DFT results

Within RPBE//rev-vdW-DF2, the dissociation of adsorbed (CH₃)₂NNH₂ to adsorbed CH₃N(CH₂)NH₂ and H on Mo(110) with 2.3 preadsorbed acetylacetonate ligands per nm² (1.75 nm² cell, acac: acetylacetonate) (remark: the layer has a lower arrangement that the search missed; the clean surface's cell may differ in width) is found to have an energy of the transition state less that on the clean surface, both relative to the gas of 1.20 eV. Within DFT-r2SCAN, B on Si's site next to C on Si's site in 4H-SiC in P63mc (4H polytype, charge 0, C1 symmetry, local vibrational mode: the 2nd highest of 5 found about its light atoms, mostly of atoms other than the defect's C and B, in a phonon gap) (remark: its lab check passed, but had no case like this; further local modes may be missing) is found to have an isotope shift of the harmonic wavenumber (¹⁰B in place of ¹¹B at the defect's B) of 1.1 cm-1. Within DD-PBE0 on HSE06 geometries, O on As's site next to Si on Ga's site in zinc-blende GaAs in F-43m (charge +1, spin 1/2, about C1 symmetry, nucleus: Si with 1 O at 1.62 Å and 3 As at 2.38 to 2.48 Å, part of the defect, 3.96 Å from the atom with the most spin) (remark: this charge is never the stable one) is found to have a net spin on the atom (in its Voronoi cell) of 0.013 electrons. Within RPBE//r²SCAN+rVV10, the reaction WF6 → WF5* + F* (dissociative adsorption) on clean InAs(110) (1.57 nm² supercell) (remark: r2SCAN+rVV10 missed its lab check on barriers) is found to have an activation barrier (from the adsorbed state) of 0.83 eV, a transition-state energy (relative to the separated reactants) of 1.33 eV, a reverse barrier of 0.65 eV and an overall barrier (largest rise from any state to a later one) of 1.33 eV. Nb on Ta's site in amorphous Cu50Ta50 (mean over sites) was studied in DFT-r2SCAN (remark: not checked against measurements; a learned potential made the glass; only 2 sites gave a value; sites were chosen for an easy hop of the host's atom), where its binding energy to a neighbouring Ta vacancy (positive if they attract) equals 0.01 eV and its barrier to hop into a neighbouring Ta vacancy equals 0.34 eV. Within r²SCAN with HSE06 band edges, Ba replacing Si in silicon carbodiimide nitride (Si₂CN₄) in Aea2 (remark: such peaks were too low in GaN) is found to have an emission peak if radiative (electron capture at charge -1) of 2.62 eV. A Si dangling bond (backed by three Si, a centre of the Pb family) with added F near the interface of HfO₂/SiO₂/Si(110) (0.6 Å from the bottom SiO₂/Si(110) interface (interface 4), on the Si side) was studied in DFT-r2SCAN (remark: one site in one model; the site was built around H, so may be tight; a lower structure may be missing; not checked against measurements), where its passivation reaction energy (negative if exothermic) exchanging atoms with F2 molecules (Fermi level at mid-gap of Si) equals -4.88 eV and its passivation reaction energy (negative if exothermic) from HF, releasing 1/2 H2 (Fermi level at mid-gap of Si) equals -2.06 eV. interstitial oxygen near the SiO₂-on-Si₀.₅Ge₀.₅(001) interface, Si₀.₅Ge₀.₅ strained to Si (0.3 Å into the amorphous SiO2 from interface 1, bonded to 2 Si at charge 0, bonded to 2 Si at charge -2, Fermi level at the VBM of Si0.5Ge0.5, against O2 molecules) was studied in HISS (remark: one site in one model; its rebonding leaves an atom further out short of a bond; not checked against measurements), where its formation energy (charge -1) equals -0.32 eV and its formation energy (charge -2) equals 0.66 eV. SiH₃Cl(ads) → SiH₂Cl(ads) + H(ads) on Si-terminated RhSi(011), MnP structure with axes b < a < c, at an Cl precoverage of 8.8 nm⁻² (supercell area of 1.58 nm²) was studied in r²SCAN+rVV10//rev-vdW-DF2 (remark: the same calculation in rev-vdW-DF2 missed its lab check on clean surfaces' barriers), where its activation barrier from the adsorbed reactant equals 0.58 eV and its energy of the transition state relative to the gas-phase reactant equals 0.28 eV. Within LDA + Kubo-Greenwood on PBEsol geometries, randomly placed F atoms on W sites in W in Im-3m (6.0 per 100 lattice sites, atoms at rest, averaged over directions) (remark: spin-orbit coupling, which is left out, would probably raise it; many defects may have changed form on relaxing) is found to have a residual resistivity of 67.0 μΩ cm and a residual resistivity per defect concentration of 11 μΩ cm per % of sites. Within DFT-PBEsol, the band of the antisymmetric Ga-F stretch of F bonded to two Ga (4 modes per cell) on fluorinated β-Ga2O3(010), with 2.9 terminal F and 8.7 bridging F per nm² (1.4 nm² cell) (remark: not checked against measurements) is found to have an infrared intensity (per cell, field normal to the surface) of 54 km/mol. The band of the torsion of CH3 bonded to C (mixed with the skeletal bend at N bonded to two C and Hf; 2 modes per cell) at the reacting site after the step Si-H* + Hf(NEt2)4 → Si-Hf(NEt2)3* + HNEt2 on H-terminated Si(100)-(2×1) (one H per dimer atom) (1.2 nm² surface cell) was studied in r²SCAN+rVV10 (remark: the product may have lower forms; less sure, as it couples to atoms that were held), where its harmonic wavenumber of the band's lowest mode equals 307 cm-1 and its harmonic wavenumber of the band's highest mode equals 322 cm-1. Within DFT-PBEsol, an atomic F adsorbate on the (110)-oriented surface of ruthenium aluminide (RuAl) in Pm3̄m ((5 4 1̄) vicinal slab, no reconstruction, steps ∥ [11̄1], terraces 10.9 Å across, 1 F/10.3 Å of step, mid-terrace adsorption with 1-fold bonding to terrace Al) (remark: not checked against measurements; on a coarse k-mesh; may be a saddle) is found to have an energy above its best site in the terrace's middle of 0.03 eV. Within r²SCAN+rVV10, a gain peak (mostly the C-O stretch of O bonded to C and Ru) in the infrared difference spectrum (after less before, reacting groups only, field normal to the surface, 20 cm-1 line width) of the step Cu(acac)2 → Cu(acac)* + acac* on uncovered (0001) face of ruthenium (1.0 nm² surface cell) (remark: not checked against measurements; the product may have lower forms) is found to have an infrared intensity gained (per cell, as that of one line of the same height) of 2.6 km/mol. gaseous Co2(CO)8 (name: dicobalt octacarbonyl) was studied in r²SCAN-D4//ωB97X-D3(BJ) (remark: not checked against measurements; the double hybrid and the other functionals disagree), where its adiabatic electron affinity equals 2.42 eV. the [Cu(C₉H₆NO)(H₂O)₄]⁺ cation in water (octahedral, doublet, ligand bound by 1 phenolic O and 1 ring N; ligand, in any protonation state: 8-hydroxyquinolinate) was studied in B3LYP-D4/C-PCM with no outer waters, where its highest harmonic wavenumber equals 3846 cm-1. a free-standing (001) film of 6 cation layers cut from polar orthorhombic (Pca21) ZrO2 (polar axis c, 1×2 cell, with 2 × (OH⁻ added on the positive face and H⁺ added on the negative face), doped with 2 Lu for Zr and 1 O vacancy per 53 Å² cell, dopants in the outermost cation layer at the polarization's negative face) was studied in r²SCAN+rVV10 (remark: this method missed its lab check; the doped film is only metastable with the dopants in the middle; includes a rearrangement of a face with the dopants in the middle), where its segregation energy from the film's middle (negative if favorable) equals -0.133 eV per Lu. Within r²SCAN+rVV10, a free-standing (101) film of 5 cation layers cut from tetragonal (P42/nmc) Hf0.5Zr0.5O2 (indexed on a 3.6 × 3.6 × 5.2 Å cell, Hf and Zr in alternate planes, with 1 × (O added as a peroxide) on each face per 45 Å² cell) (remark: not checked against measurements; the bare film is only metastable) is found to have an energy change from the bare film (per O added as a peroxide, taking up O2, negative if favorable) of -0.130 eV and a change in ionisation energy from the bare film (from the bulk band edge, mean of both faces) of 0.61 eV. Vanadium (V, which isn't a vacancy) on Ge's site in Ge4Se3S in P-1 (an ordered alloy, on the 2i site with 1 S + 2 Se neighbours at a mean 2.53 Å, with the pure elements as reservoirs) was studied in DFT-HSE06 (remark: a hybrid suits this metal reservoir poorly; not checked against measurements), where its formation energy with Fermi level in mid gap equals -1.66 eV, its most stable charge with Fermi level in mid gap equals 0.00 e and its formation energy with Fermi level at valence band top (charge 0) equals -1.66 eV. a-Mo₃₆Si₂₄N₄₀ (amorphized by a melt-quench cycle) was studied in DFT-PBEsol (remark: a learned potential made the glass), where its density of states at the Fermi level equals 0.38 states/(eV atom). Within HSE06 on r²SCAN geometries, an H atom (neighbours Ga at 1.60 Å (which has 3 O), Zn at 1.84 Å (4 O); nearest O at 2.45 and 2.48 Å) at interstitial H (charge -1; as H on metal; nearest metals Ga at 1.6 Å, Zn at 1.8 Å, In at 2.5 Å, Zn at 2.7 Å and Ga at 3.1 Å) in non-crystalline In–Ga–Zn oxide with [In]:[Ga]:[Zn] = 4:1:1 (remark: such values missed their lab check, which had only other elements; a learned potential made the glass; usually not the lowest form at this charge; includes a lasting rearrangement of the glass) is found to have a quadrupole coupling C_Q of ²H of 0.081 MHz and a field-gradient asymmetry η of 0.25. Within transition-state theory on r²SCAN+rVV10, the reaction Si-O + H2 → Si-H + H-O of one molecule with one Si-O bond in a-SiO₂ (normal density, bond-switching model) (one bond chosen as representative, 1.6 Å long, coordination 4 O at the attacked Si and 2 Si at the leaving O, angle at that O 147°) (remark: not checked against measurements; the glass is a bond-switching model; no tunnelling or back reaction) is found to have a log10 of the prefactor in s⁻¹ (including the zero-point term, 900 °C) of 8.2. Si_Sb at the Sb core of the 90° Shockley partial dislocation in gallium antimonide (GaSb) in F4̄3m (Burgers vector 1/6⟨112⟩, line along ⟨110⟩, glide plane (111), core structure: glide set, with the double-period reconstruction, one defect per 17.3 Å of line) was studied in DFT-r2SCAN (remark: this method missed its lab check in Si; includes the potential of a charged line, which depends on the cell), where its binding energy to the dislocation (positive if they attract, Fermi level 0.07 eV above the valence band) equals 0.37 eV and its binding energy to the dislocation (positive if they attract, Fermi level 0.35 eV above the valence band) equals 0.37 eV. The etch step (*N)2(*NH)SiCl + H2O(g) → (*N)2SiCl(OH)···*NH2 (H2O adding across the Si-N back bond (to *NH)) on β-Si₃N₄(0001) (Cl: 6.0 nm⁻², NH: 6.0 nm⁻²) (cell area 1.50 nm²) was studied in RPBE//r²SCAN+rVV10 (remark: r2SCAN+rVV10 missed its lab check on barriers), where its activation barrier (from the adsorbed state) equals 2.21 eV and its transition-state energy (relative to the separated reactants) equals 2.23 eV. Within PBE0-D3(BJ)/SMD//B3LYP-D4, the Ge-Ge bond-breaking attack of OH⁻(aq) on the Ge(GeH₃)₂F-GeH₃ cluster model of germanium (3 extra explicit H2O, [etchant] = 1 M, associative pathway) (remark: this method missed its lab check; ωB97M-V's barriers for Ge and SiGe are far above those from measured etch rates) is found to have a Gibbs energy barrier at 25 °C (largest rise from the reactants or any minimum reached first) of 83.5 kJ/mol and a log10 of the Eyring rate per bond in s⁻¹ (25 °C, 1 mol/L of etchant) of -1.8. a metal-ferroelectric-metal stack of (111)-oriented Pca2_1 Hf₀.₅Zr₀.₅O₂ and Ir(111) electrodes at zero bias (6 cation planes thick, ordered alloy, fcc Ir strained to fit the film, abrupt single-domain model, polarization counted from cubic fluorite, with 1/2 O removed and 1/2 F added for each outermost cation at its top interface, polarized toward the top interface, at the interface that the polarization points toward) was studied in r²SCAN+rVV10 (remark: not checked against measurements), where its distance from the film's outermost cations to the electrode's first plane equals 2.66 Å, its buckling of the electrode's first plane equals 0.20 Å, its Bader charge of the nearer half of the electrode equals -3.07 e/nm², its mean Bader charge of the film's outermost F equals -0.81 e, its mean Bader charge of the film's outermost O equals -1.22 e and its greatest height of the film's F beyond its outermost cations equals 0.11 Å. Within PW6B95-D3(BJ)//ωB97X-D3(BJ), gas-phase HBr activation by Mo(CO)₅ through oxidative addition to yield MoHBr(CO)₅ (remark: the same calculation in ωB97M-V missed its lab check on transition metals' reaction enthalpies; the path may end in a higher isomer of the product) is found to have a reaction enthalpy at 298 K of -80.6 kJ/mol. Within DFT-PBEsol, AlN, layered hexagonal, buckling suppressed by constraint, cation-site dopants Zn (16.7%) and Ti (16.7%) (pinned to the wurtzite polymorph's (0001) surface mesh, biaxial in-plane strain of +1%, cation disorder from a single Al₃₂Zn₈Ti₈N₄₈ SQS) (remark: not checked against measurements) is found to have an energy relative to the wurtzite film of 228.3 meV per formula unit. Within DFT-r2SCAN, an In atom (with a share of the trapped electrons; neighbours O at 2.07, 2.30 and 2.31 Å; nearest metal In at 2.80 Å; 1.41 Å from the defect) at an O vacancy with one H 3.0 Å away (charge -1; as H on metal; the missing O was bonded to 2 In and 1 Zn; the metals nearest to the vacant site are In at 1.4 Å, In at 2.4 Å, Zn at 2.6 Å, Ga at 3.1 Å and In at 3.7 Å) in low-density amorphous structure of InGaZnO₄ at 4.75 grams per cubic centimetre (remark: not checked against measurements; a learned potential made the glass; metals trap two of the electrons, and in HSE06 such forms are almost never as stable as charge +1; without the cell's charged background, about 0.2 eV higher per unit of positive charge; with the core hole its sign may differ) is found to have an initial-state In 1s binding-energy shift (relative to its element's mean in the defect-free film) of 0.23 eV and an initial-state In 1s binding-energy shift (relative to the same atom without the defect) of -0.02 eV. Within r²SCAN ΔSCF on r²SCAN+rVV10 geometries, a C atom (bonded to 2 F and C, and to O of the surface) of intact adsorbed hexafluorobutadiene on bare, unpassivated (1̄11) surface of the monoclinic polymorph of HfO₂ (surface coverage 0.76 nm⁻²) (remark: its lab check passed, but had no case like this; at best metastable, as a reacted form is lower) is found to have a core-level C 1s binding energy (from the vacuum level of the adsorbate-free surface, calibrated to one measured line) of 296.46 eV. An H atom (neighbours Ga at 1.64 Å (which has 3 O), In at 2.06 Å (5 O); nearest O at 2.52 and 2.70 Å) at an O vacancy with one H 2.8 Å away (charge 0; as H on metal; the missing O was bonded to 2 In, 1 Ga and 1 Zn; the metals nearest to the vacant site are In at 1.2 Å, Zn at 1.9 Å, Ga at 2.5 Å, In at 3.2 Å and Zn at 3.4 Å) in non-crystalline In–Ga–Zn oxide with [In]:[Ga]:[Zn] = 1:3:6 was studied in HSE06 on r²SCAN geometries (remark: not checked against measurements; a learned potential made the glass; it may ionize in a larger cell; this form is never the stable one in HSE06), where its isotropic ¹H hyperfine coupling equals 17.6 MHz, its principal ¹H hyperfine value (smallest in size) equals 15.9 MHz, its principal ¹H hyperfine value (middle in size) equals 16.1 MHz and its principal ¹H hyperfine value (largest in size) equals 20.6 MHz. Within DFT-r2SCAN, an O atom (bonded to 1 In, 1 Ga and 1 Zn; 2.89 Å from the defect) at an O vacancy (charge 0; the missing O was bonded to 1 In, 1 Ga and 2 Zn; nearest metals Zn at 1.7 Å, In at 1.7 Å, Zn at 1.8 Å, Ga at 2.4 Å and Ga at 3.6 Å) in non-crystalline In–Ga–Zn oxide with [In]:[Ga]:[Zn] = 1:4:1 (remark: such values missed their lab check; a learned potential made the glass) is found to have a quadrupole coupling C_Q of ¹⁷O of 4.19 MHz and a field-gradient asymmetry η of 0.74.